transition-state theory on rev-vdW-DF2//r²SCAN+rVV10 (no better than guessing on published processes) run on clean Ru(0001) vs. methylated amorphous SiO₂ as a proxy for SiOCH, with Si-CH₃ and OH densities of 2.8 and 1.4 nm⁻², initial uptake of (2,4-dimethylpentadienyl)(ethylcyclopentadienyl)ruthenium with no inhibitor, partial pressure of the precursor: 10 Pa (remark: this method missed its lab check on sticking probabilities; first steps on ideal surfaces, not a film's selectivity; one patch of a glass that a learned potential made; the slab may have a lower form; this approach missed its lab check on selectivity; uptake on Ru(0001) may be too high; uptake on SiOCH may be too low) finished: log10(R_Ru(0001)/R_SiOCH) for uptake at 250 °C = 10.9, log10(R_Ru(0001)/R_SiOCH) for uptake at 350 °C = 9.7
r²SCAN+rVV10 on rev-vdW-DF2 geometries run on clean Cu(111), ordered monolayer of the thiol C10H5F17S (R-SH → RS* + ½ H2, R = 1H,1H,2H,2H-perfluorodecyl) (remark: this kind of calculation missed its lab check; without the metal adatoms that real thiolates bind) finished: most favourable monolayer density in terms of energy per molecule (of 2.6, 3.04 and 3.64) = 3.04 molecules/nm²
ωB97M-V//ωB97X-D3(BJ) run on the gas-phase ligand exchange WBr5 + Si2H6 → WHBr4 + SiH3SiH2Br finished: Eckart-barrier tunneling enhancement factor at the highest saddle point at 100 °C = 1, Eckart-barrier tunneling enhancement factor at the highest saddle point at 200 °C = 1, Eckart-barrier tunneling enhancement factor at the highest saddle point at 300 °C = 1, Eckart-barrier tunneling enhancement factor at the highest saddle point at 400 °C = 1
PBEsol on r²SCAN geometries run on Mo (molybdenum) (Im-3m), Ta substituting for Mo at the unstable stacking fault for 1/2[1-11] slip on (110) (remark: not checked against measurements) finished: ΔE_seg (site adjacent to the fault plane, nearest position, negative = segregation favored) = 0.028 eV, segregation energy at the lowest-energy site near the fault (negative = bound) = 0.012 eV
PBEsol + Boltzmann transport run on B19 AuCd (Pmma) (remark: the same calculation in r2SCAN missed its lab check) finished: EMFP at 295 K, ∥ a (ρλ product / phonon-limited resistivity) = 16.5 nm, electron mean free path in the b direction at 295 K, as the ρλ product over the electron-phonon resistivity = 13.8 nm, c-axis electron mean free path at 295 K, ρλ/ρph = 15.0 nm, a-axis electron mean free path at 295 K (current-weighted average) = 17.1 nm, λe along b (current-weighted, T = 295 K) = 15.1 nm, current-weighted electron MFP along c at 295 K = 15.6 nm
DD-r²SCAN run on m-hafnium dioxide, H interstitial (Hᵢ), total magnetic moment 1 μB for q = 0 and 0 μB for q = -1 (remark: one charge is never the lowest (negative U); the host also self-traps holes; such barriers missed their lab check, and real ones can be far lower) finished: height of the crossing point above the initial-state minimum in the configuration coordinate diagram, hole capture at q = -1 = 0.59 eV, non-radiative hole-capture barrier by Marcus theory, starting from charge state -1 = 0.21 eV
r²SCAN on r²SCAN+rVV10 geometries run on bare Pnma-NiSi(010) (shortest cell edge along b), S atom (in C2H5S; bonded to C, and to 2 Si of the surface) of reacted EtSH (split into C2H5S (on Si) and H (on Si)), surface concentration Γ = 0.89 nm⁻² (remark: the thin slab distorts; the surface is metastable, as it has a lower form; other products may be lower) finished: initial-state Bader charge of S (no core hole) = -0.73 e, final-state Bader charge of S, including the core-hole charge = -0.52 e, ΔN_Bader of the adsorbate (core-hole state minus ground state, overestimates charge transfer) = 0.57
ωB97M-V with measured sublimation enthalpies run on the reaction Rh(hfac)(CO)2(g) + 1/2 H2(g) + 2 O2(g) → Rh(s) + CF3CHO(g) + CF2O(g) + 2 CO2(g) + 2 CO(g) + HF(g), hfac: hexafluoroacetylacetonate (remark: this method missed its lab check) finished: reaction enthalpy at 298 K = -8.31 eV
rev-vdW-DF2 run on dissociation of adsorbed C2 into 2 C adatoms on Si-terminated NiSi₂(111) (remark: the surface itself rearranges; a much lower path may exist) finished: C–C distance at the transition state (breaking bond) = 2.25 angstrom, imaginary frequency of the transition state (magnitude, rigid slab) = 105 cm^-1, net Bader charge of the adsorbate at the transition state = -3.56 e, ZPVE correction to the forward barrier height = -0.06 eV
r²SCAN molecular dynamics run on Si₃N₄(10-10) (β phase, NH₂ coverage: 4.5 nm⁻², NH coverage: 4.5 nm⁻²), recoil ejection of NH2 from the surface, NH₂ launched as a whole with 5.418 eV along the outward normal, its N having 1 bond to surface Si and lying 0.52 Å below the outermost atom, 1.32 nm² surface cell, T = 0 K, single trajectory finished: net spin moment inside the atomic spheres of the NH₂ at 7.01 fs = 0.00 μ_B, net spin moment inside the atomic spheres of the NH₂ at 15.56 fs = 0.00 μ_B, net spin moment inside the atomic spheres of the NH₂ at 27.56 fs = 0.43 μ_B, net spin moment inside the atomic spheres of the NH₂ at 42.56 fs = 0.55 μ_B, net spin moment inside the atomic spheres of the NH₂ at 60.56 fs = 0.56 μ_B
ωB97M-V/SMD//B3LYP-D4 run on second transition state for H₂SO₄-assisted hydrolysis of the Si–O bond in the SiO₂ cluster model Si(OH)₃-OSiH₃ in aqueous solution, 3 further explicit waters, etchant at 1 mol/L, its parts already together, associative path; at this point: H transfer finished: Wiberg bond order between the central Si and the leaving O = 0.39, central Si atomic charge (IAO) = 1.89 e, net atomic charge of the leaving O from IAO population analysis = -0.85 e
optB88-vdW//rev-vdW-DF2 run on the reaction CNH* → CN* + H* on Al-terminated RuAl(100) (remark: the same calculation in rev-vdW-DF2 missed its lab check; a much lower path may exist) finished: activation energy from the adsorbed reactant = 1.41 eV
transition-state theory on PBE0-D3(BJ) run on gas-phase reaction GeH3(SMe) → GeH2 + MeSH (remark: not checked against measurements; the saddle lies below the separated products) finished: common logarithm of the unimolecular rate coefficient in the high-pressure limit (s⁻¹), 200 °C = -7.3, common logarithm of the unimolecular rate coefficient in the high-pressure limit (s⁻¹), 300 °C = -3.6, common logarithm of the unimolecular rate coefficient in the high-pressure limit (s⁻¹), 400 °C = -1.1
r2SCAN run on TiSi2 (Cmcm), interstitial Cl (remark: not checked against measurements; a host atom left its site as it relaxed) finished: relative formation energy of Cl (most stable site = 0) under extreme Ti-rich conditions, at which a native defect forms at no energy cost = 4.21 eV, relative formation energy of Cl (most stable site = 0) under extreme Si-rich conditions, at which a native defect forms at no energy cost = 2.99 eV, relative formation energy of Cl (most stable site = 0) at chemical potentials midway between the two limits = 3.60 eV
rev-vdW-DF2 run on reaction Al(N(CH3)2)(C2H5)* → Al(N(CH3)2)* + C2H5* on Al/Sc-terminated Al3Sc(111) finished: r(Al···C) of the scissile bond in the transition structure = 2.60 angstrom, imaginary frequency of the transition state (magnitude, rigid slab) = 114 cm^-1, net Bader charge of the adsorbate at the transition state = -0.93 e, ZPVE correction to the forward barrier height = -0.06 eV
PBE0-D3(BJ) on r²SCAN+rVV10 geometries run on amorphous sp²-bonded BN, one Xe atom, at one cell's bottleneck, in a ring of 7 B and 7 N atoms, centred 0.94 Å from the nearest atom of the undisturbed glass, closest contact Xe to N 2.58 Å (remark: not checked against measurements; the glass is a bond-switching model; bonds of the glass change) finished: energy barrier for permeation from the gas phase to the highest saddle point on the most favourable path through the glass = 7.04 eV, bottleneck energy of the easiest diffusion path through the glass, relative to the most stable site = 7.48 eV